(11-20)-oriented RhCo surface [R-3m], 7.8 Å thick | DFT-PBE | magnetic moment per atom 1.1 μB/atom
RuCoSi2 [P21] | DFT (LDA) | magnetic moment per atom 0.0 μB/atom
Cr, film, in (001) orientation,, t ≈ 10 Å, outermost Cr atoms replaced with Ni | DFT-PBEsol (remark: doubtful) | magnetic moment per atom 0.3 μB/atom
(110)-oriented WFe2Al surface [Fm-3m], 6.2 Å thick | vdW-DF (remark: not the ground state) | magnetic moment per atom 0.0 μB/atom